First-principles data

Within revPBE, a film, in (0001) orientation, of Re3Ni (about 9 Å thick, with platinum in place of the outermost nickel) is found to have a density of electronic states g(E) within roughly 0.2 eV on either side of the Fermi level of 0.591 states/eV per atom.
a V2TaMoC4(010) slab in C2/m, no. 12 (film thickness 4.5 Å) was studied in r²SCAN, where its density of electronic states g(E) within roughly 0.2 eV on either side of the Fermi level equals 0.646 states/eV per atom.
an ordered Zr0.5Ti0.5N(110) slab in P4/mmm, no. 123 (film thickness 8.8 Å) was studied in GGA-PBE, where its density of electronic states g(E) within roughly 0.2 eV on either side of the Fermi level equals 0.491 states/eV per atom.
Within GGA-PBEsol, a TiNiSi4(11-20) slab in R-3m, no. 166 (film thickness 3.6 Å) is found to have a density of electronic states g(E) within roughly 0.2 eV on either side of the Fermi level of 0.491 states/eV per atom.